| crystal | symmetry | case | method | remark | result |
|---|---|---|---|---|---|
| YGa2 | P6/mmm | - | DFT (PBEsol) | - | total density of states (TDOS) at EF 0.411 states/eV per atom; mean Fermi velocity ⟨vF⟩ 6.559 10⁵ m/s |
| In4C2Ge | R3m, #160 | at 3 gigapascals | DFT (PBE) | doubtful | total density of states (TDOS) at EF 0.306 states/eV per atom |